Within r²SCAN+rVV10, from the Fermi surface, ScTa<sub>4</sub>C<sub>3</sub>F [P-3m1] is found to have a mean plasma frequency of 2.24 eV. Within r²SCAN, from the Fermi surface, V<sub>2</sub>Be<sub>3</sub>B [P6<sub>3</sub>/mmc] is found to have a mean plasma frequency of 3.54 eV.